According to r²SCAN, YScInGa (space group F-43m) has a CIELAB lightness of 81, a color coordinate a* of 0.00, a CIELAB yellow-blue coordinate b* of 1 and a chroma C* of 1.
According to r²SCAN, Pd8PtAl2 (space group C2/m) has a CIELAB lightness of 83, a color coordinate a* of 1, a CIELAB yellow-blue coordinate b* of 4 and a chroma C* of 4.
At the r²SCAN level, ZrPtAl2 (space group Pnma) shows a CIELAB lightness of 79, a color coordinate a* of 0.00, a CIELAB yellow-blue coordinate b* of 2 and a chroma C* of 2.
According to r²SCAN, HfTaMo (space group Imma) has a CIELAB lightness of 82, a color coordinate a* of -1, a CIELAB yellow-blue coordinate b* of -3 and a chroma C* of 3.